r2SCAN on r2SCAN+rVV10 geometries gives a surface Co atom (bonded to 7 Si, and to Cl of the adsorbate; 0.5 Å below the adsorbate-free surface's top heavy atom) beside reacted SiH2Cl2 (split into ClH2Si (on Co and Si) and Cl (on Co and Si)) on CoSi<sub>2</sub>(111) without adsorbates, its outer trilayer consisting of one Co plane between two Si planes (at a coverage of 0.91/nm²) (remark: other products may be lower) a Bader charge on Co in the ground state of -0.80 e and a Bader charge on core-ionised Co, counting the hole's positive charge of -0.55 e.
r2SCAN on r2SCAN+rVV10 geometries gives a surface Co atom (bonded to 9 Co, and to O of the adsorbate; 0.1 Å above the adsorbate-free surface's top heavy atom; one of 4 alike) beside reacted H2O2 (split into 2 × OH (on Co)) on clean Co(0001) (at a coverage of 1.19/nm²) (remark: other products may be lower) a Bader charge on Co in the ground state of 0.20 e, a Bader charge on core-ionised Co, counting the hole's positive charge of 0.06 e, a ground-state local spin moment of Co of 1.92 μB, a m<sub>spin</sub> at the Co site (core hole present) of 0.60 μB and an initial-state Co 2p3/2 CLS range over like atoms (max − min) of 0.05 eV.